{"formula": "HfPt3Se6Te2", "sg": "P3m1", "case": "P substituting for Se (site 2 of 6), 1 in 18", "xc": "rev-vdW-DF2", "N(E) within ~0.4 eV of EF [states/eV per atom]": 0.304}
{"formula": "La5Pb3Sb", "sg": "P63/mcm", "xc": "hybrid DFT (HSE06)", "N(E) within ~0.4 eV of EF [states/eV per atom]": 0.493}
{"formula": "TiCo2NiSi5", "sg": "P3m1", "xc": "HSE12s", "N(E) within ~0.4 eV of EF [states/eV per atom]": 0.287}
{"formula": "Ti3GeN", "sg": "Cmcm, no. 63", "case": "neutral interstitial C (C_i), 30-atom simulation cell", "xc": "DFT (r2SCAN)", "N(E) within ~0.4 eV of EF [states/eV per atom]": 0.499}
{"formula": "Sc2CoGa", "sg": "Fm-3m, no. 225", "case": "neutral Co vacancy defect (Vac_Co), 32-atom simulation cell", "xc": "DFT (r2SCAN)", "remark": "not the ground state", "N(E) within ~0.4 eV of EF [states/eV per atom]": 0.486, "DOS spin polarization near EF [%]": 5.70, "total magnetization of the cell [μ_B]": 7.521, "largest single-site spin moment (m_max) [μ_B]": 1.722}
{"formula": "TiNbPdZn", "sg": "P4mm, no. 99", "case": "neutral antisite Pd on the Nb sublattice (Pd_Nb), 32-atom simulation cell", "xc": "DFT (r2SCAN)", "remark": "doubtful: the average over energy may be far from the value at the Fermi level itself, and can even change the other way", "N(E) within ~0.4 eV of EF [states/eV per atom]": 0.737}
{"formula": "Sr3Fe2GaO9", "sg": "P-3m1, no. 164", "case": "Fe-site Zn (Zn_Fe), 1/6 substitution", "xc": "hybrid DFT (HSE06)", "N(E) within ~0.4 eV of EF [states/eV per atom]": 0.056, "DOS spin polarization near EF [%]": 5.74, "total magnetization of the cell [μ_B]": 15, "largest single-site spin moment (m_max) [μ_B]": 2.964}
{"formula": "MoW2Pt6Cu3", "sg": "Cmmm, no. 65", "xc": "hybrid DFT (HSE06)", "N(E) within ~0.4 eV of EF [states/eV per atom]": 0.378}